Calculated properties

crystal & space group & functional & mean atomic volume [Å3/atom] \\
\hline
zinc-blende AlP & F-43m & GGA-PBE & 20.9 \\